First-principles data

1. IBr (space group Cmcm, No. 63): r2SCAN+D4 mean electron mass 1.51 electron masses
2. MoSeS (space group P6̄m2, No. 187): r2SCAN meta-GGA mean electron mass 0.64 electron masses